First-principles data

amorphous indium gallium oxide with an atomic In:Ga ratio of 1:1, O atom (bonded to 2 In and 1 Ga; 3.35 Å from the defect) at interstitial H (charge -1; as a hydroxyl; nearest metals Ga at 2.4 Å, Ga at 2.4 Å, Ga at 2.6 Å, In at 2.9 Å and In at 3.1 Å) by r2SCAN (remark: not checked against measurements; a learned potential made the glass; it may ionize in a larger cell; metals trap two of the electrons, and in HSE06 such forms are almost never as stable as charge +1; includes a lasting rearrangement of the glass; without the cell's charged background, about 0.2 eV higher per unit of positive charge; with the core hole its sign may differ) -> initial-state O 1s binding-energy shift (relative to its element's mean in the defect-free film) -0.07 eV, initial-state O 1s binding-energy shift (relative to the same atom without the defect) 0.15 eV
Cu(111) (clean surface), C atom (bonded to 3 H and C; one of 2 alike) of intact adsorbed acetylacetone (enol), coverage 1.14 × 10¹⁴ cm⁻² by r2SCAN on r2SCAN+rVV10 geometries -> Bader charge of C (ground state) -0.05 e, Bader charge of C (with the core hole, counting its charge) -1.14 e, adsorbate's gain of Bader electrons with the core hole (which overstates the charge transfer) 0.55, range of the initial-state C 1s shifts over the like atoms (highest less lowest) 0.17 eV
wurtzite Al₀.₈₃Sc₀.₁₇N alloyed with In at 8.33% of the cation sites, zero stress, one Al₃₆Sc₈In₄N₄₈ SQS supercell, coherent switching path through the planar layered-hexagonal structure by HSE06 on r2SCAN+rVV10 geometries -> calculated band gap (at the transition state) 3.54 eV
Al(111) (clean surface), Cl atom (in ClH2Si; bonded to Si, and to Al of the surface) of reacted SiH2Cl2 (split into ClH2Si (on Al) and Cl (on Al)), coverage 0.91 × 10¹⁴ cm⁻² by r2SCAN on r2SCAN+rVV10 geometries (remark: other products may be lower) -> Bader charge of Cl (ground state) -0.82 e, Bader charge of Cl (with the core hole, counting its charge) -0.14 e, adsorbate's gain of Bader electrons with the core hole (which overstates the charge transfer) 0.44
bare Ru(0001), surface Ru atom (bonded to 9 Ru, and to O of the adsorbate; level with the adsorbate-free surface's top heavy atom) beside intact adsorbed MeOH, coverage 0.99 per nm² by r2SCAN on r2SCAN+rVV10 geometries -> Bader charge of Ru (ground state) 0.11 e, Bader charge of Ru (with the core hole, counting its charge) -0.17 e
the second transition state in the aqueous cleavage of the Si-Si bond of Si(OH)2-Si on an edge of a ten-atom cage cut from silicon and capped with H, as on a (100) face (a cluster model of silicon) by HF2⁻, 3 further explicit waters, etchant at 1 mol/L, associative path; at this point: Si-Si breaks by B3LYP-D4/C-PCM -> Si-Si distance (bond to the leaving group) 2.986 Å, magnitude of the imaginary frequency 48 cm-1
the reaction SiCl3CH2CHCH2* → CH2CHCH2* + SiCl3* on Si-terminated PtSi(011) (axes b < a < c) by harmonic transition-state theory on optB88-vdW//rev-vdW-DF2 (remark: the same calculation in rev-vdW-DF2 missed its lab check on barriers; a lower path, on which other bonds change too, may exist) -> log10 of the forward rate constant in s⁻¹ (200 °C) -2.2, log10 of the forward rate constant in s⁻¹ (300 °C) 0.6, log10 of the forward rate constant in s⁻¹ (400 °C) 2.5, log10 of the backward rate constant in s⁻¹ (300 °C, per site at unit coverages) -3.0, log10 of the reaction probability per collision from the gas (300 °C) -3.2
alpha-quartz GeO2 (space group P3121), N on O's site, charge +1, spin 1, about C1 symmetry, nucleus: O with 2 Ge at 1.72 to 1.76 Å, 2.85 Å from the atom with the most spin by HSE06 (remark: a lower, rearranged state exists) -> principal ¹⁷O hyperfine value (smallest in size) 0.14 MHz, principal ¹⁷O hyperfine value (middle in size) -0.18 MHz, principal ¹⁷O hyperfine value (largest in size) -5.50 MHz, core-polarization part of the isotropic ¹⁷O hyperfine coupling 1.23 MHz
Ca5Au3 (space group I4/mcm), r2SCAN structure by PBEsol + Boltzmann transport with a constant relaxation time (remark: the same calculation in r2SCAN missed its lab check on Hall coefficients for a constant mean free path; a component's sign depends on the scattering that is assumed) -> ordinary weak-field Hall coefficient at 295 K (negative if electron-like) (field along a) -11.2 ×10⁻¹⁰ m³/C, ordinary weak-field Hall coefficient at 295 K (negative if electron-like) (field along c) -0.158 ×10⁻¹⁰ m³/C, ordinary weak-field Hall coefficient at 295 K (negative if electron-like) (averaged over directions) -7.50 ×10⁻¹⁰ m³/C
gas-phase reaction P(OiPr)3 → P(OH)(OiPr)2 + propene by CCSD(T)//PBE0-D3(BJ) (remark: not checked against measurements) -> reaction enthalpy at 298 K 66.3 kJ/mol
loss of one Cl atom from adsorbed AlHCl₂ to the surface, forming AlHCl* and Cl*, on Al-terminated Al₃Ti(110) by RPBE//rev-vdW-DF2 (remark: this method puts whole depositions too far uphill) -> reaction energy (each species adsorbed separately) 0.21 eV
a-SiO₂ (4.1 OH/nm²), reaction [C5H13O2Si]* + Mo(cht)(CO)3 → [C5H13O2Si]Mo(cht)(CO)2* + CO (Mo(cht)(CO)3 = tricarbonyl(cycloheptatriene)molybdenum) at a full inhibitor layer of trimethoxy(propyl)silane (bound by Si(nPr)(OMe)3 + H* → SiC5H13O2* + CH4O; 2.8 per nm²), A = 1.45 nm² per cell by rev-vdW-DF2//r2SCAN+rVV10 (remark: not checked against measurements; one patch of a glass that a learned potential made; the slab has a lower form) -> reaction energy (from the separated reactants to the adsorbed products) 1.33 eV, reaction energy (from the separated reactants to the separated products) 1.46 eV
HCl-induced Ti–O bond scission in Ti(OH)₃-OSi(OH)₃ (a cluster representing titanium silicate) in water, microsolvated by 3 additional H2O, c(preassociated etchant) = 1 mol/L, entering ligand first adds to the metal center by ωB97M-V/SMD//B3LYP-D4 (remark: this method missed its lab check; the metal has fewer neighbors than in many solids, so may react far more easily than its film; the metal may hold too few waters; ωB97M-V's barriers on metals are below measured ones; forms with a further bridge, which can be much lower, were left out) -> gas-phase electronic part of the Gibbs energy barrier at 25 °C 64.8 kJ/mol, continuum solvation part of the Gibbs energy barrier at 25 °C -8.3 kJ/mol, zero-point part of the Gibbs energy barrier at 25 °C -12.6 kJ/mol, thermal enthalpy part of the Gibbs energy barrier at 25 °C 0.8 kJ/mol, entropic (-TΔS) part of the Gibbs energy barrier at 25 °C -2.8 kJ/mol
β-Si3N4(0001) with 6.0 F and 6.0 NH per nm², ligand transfer F* + Al(CH3)3 → CH3* + AlF(CH3)2, which hands CH3 to a top Si atom (originally bonded to 3 N and 1 F), 1.50 nm² cell by transition-state theory on RPBE//r2SCAN+rVV10 (remark: r2SCAN+rVV10 missed its lab check on barriers; a higher saddle may lie on the way) -> log10 of the rate of crossing the barrier in s⁻¹ (from the gas at 1 Torr, per free site, 150 °C) -26.6, log10 of the rate of crossing the barrier in s⁻¹ (from the gas at 1 Torr, per free site, 250 °C) -21.8, log10 of the rate of crossing the barrier in s⁻¹ (from the gas at 1 Torr, per free site, 350 °C) -18.6
Os (space group P63/mmc), O migration by the interstitial mechanism, in the fastest direction, along [001], under 1 bar of O2, as if the solution stayed dilute and no compound formed by r2SCAN + harmonic transition-state theory (remark: this method missed its lab check on diffusivities; reaching this path from the most stable site may cost more) -> log10 of the permeability in atoms/(m s) (100 °C) -38.6, log10 of the permeability in atoms/(m s) (400 °C) -13.6, log10 of the permeability in atoms/(m s) (800 °C) -2.0
silicon dangling bond back-bonded to one oxygen and two germanium atoms near the interface of HfO₂/SiO₂ on Si₀.₇₅Ge₀.₂₅(001) biaxially strained to match silicon, 0.4 Å into the Si0.75Ge0.25 from interface 4, the lower (001) face of Si0.75Ge0.25 against SiO2, total charge 0, reaction: Si-H → H in one of that atom's back bonds by r2SCAN + harmonic transition-state theory (remark: one path at one site in one model; only H's modes are counted; no tunnelling; the same calculation in HSE06 missed its lab check) -> kinetic isotope effect on the forward rate, hydrogen over deuterium (at 125 °C) 1.8, kinetic isotope effect on the forward rate, hydrogen over deuterium (at 400 °C) 1.6, kinetic isotope effect on the reverse rate, hydrogen over deuterium (at 125 °C) 1.4, kinetic isotope effect on the reverse rate, hydrogen over deuterium (at 400 °C) 1.4
isolated Sc⁰–Ag⁰ atom pair, collision: head-on, energy: CM frame, electronic state: lowest found by scalar-relativistic r2SCAN (remark: not checked against measurements) -> distance of closest approach (at 1000 eV) 0.596 Å, distance of closest approach (at 3000 eV) 0.4079 Å
model native oxide of W: a-WO₃, 4.1 OH nm⁻², trichloro(cyclopentadienyl)hafnium adsorbed, A = 1.46 nm² per cell by r2SCAN+rVV10 (remark: one patch of a glass that a learned potential made) -> change in the cell's dipole moment on adsorption (positive if its positive end points outward) 0.48 e Å, zero-point correction to the adsorption energy 0.02 eV, harmonic entropy of adsorption (250 °C, 1 bar) -198 J/(mol K)
amorphous gallium zinc oxide with an atomic Ga:Zn ratio of 1:2, Ga atom (bonded to 5 O; to 4 O without the defect; 3.68 Å from the defect) at interstitial H (charge -1; as H on metal; nearest metals Ga at 1.6 Å, Zn at 1.8 Å, Zn at 2.8 Å, Ga at 2.9 Å and Ga at 2.9 Å) by r2SCAN (remark: not checked against measurements; a learned potential made the glass; usually not the lowest form at this charge; without the cell's charged background, about 0.2 eV higher per unit of positive charge; with the core hole its sign may differ) -> initial-state Ga 1s binding-energy shift (relative to its element's mean in the defect-free film) 0.04 eV, initial-state Ga 1s binding-energy shift (relative to the same atom without the defect) -0.13 eV
bond cleavage in P2* to give 2 P* at the IrSi(011) surface terminated by Si atoms (Miller indices for b < a < c) by rev-vdW-DF2 (remark: this method missed its lab check) -> activation barrier from the adsorbed reactant 0.84 eV
wurtzite Al₀.₈₃Sc₀.₁₇N alloyed with La at 4.17% of the cation sites, zero pressure, one Al₃₈Sc₈La₂N₄₈ SQS, single-domain state by r2SCAN+rVV10 (remark: not checked against measurements) -> elastic constant C11 319 GPa, elastic constant C12 142 GPa, elastic constant C13 121 GPa, elastic constant C33 282 GPa, elastic constant C44 95 GPa
diamond cubic Si, substitutional Te impurity, q = +2, n_def = 1 × 10²⁰ cm⁻³, no scattering by free carriers by HSE06 (partly with r2SCAN force constants) + T-matrix and Boltzmann transport (remark: the same calculation in r2SCAN missed its lab check on dopants that give free carriers) -> mean phonon-defect scattering rate (1 THz) 0.42 ns⁻¹, mean phonon-defect scattering rate (1.5 THz) 3.2 ns⁻¹, mean phonon-defect scattering rate (2 THz) 22 ns⁻¹, mean phonon-defect scattering rate (3 THz) 280 ns⁻¹, mean phonon-defect scattering rate (4 THz) 91 ns⁻¹, mean phonon-defect scattering rate (6 THz) 79 ns⁻¹
the aqueous cleavage of the Ge-H bond of Ge(SiH3)2F-H (a cluster model of SiGe) by HF, 3 further explicit waters, etchant at 1 mol/L, associative path by PBE0-D3(BJ)/SMD//B3LYP-D4 (remark: this method missed its lab check; in ωB97M-V/SMD it lies below a neighboring minimum, so is no barrier from that side) -> Gibbs energy of the first transition state relative to the separated reactants (Ge-F forms and H transfer, 25 °C) 35.2 kJ/mol
La,Ti-codoped polar orthorhombic (Pca2_1) ZrO₂ with La on 6.25% and Ti on 3.12% of the cation sites and compensating vacancies on 1.56% of the O sites, zero stress, single Zr₂₉La₂TiO₆₃ SQS cell, homogeneous polarization switching with polar and spacer layers interchanged by r2SCAN (remark: not checked against measurements) -> switching barrier 22.7 meV per formula unit, energy of the reversed state relative to the start, with the dopants left in place -1.6 meV per formula unit, spontaneous polarization (half the charge switched along c) 44.7 μC/cm²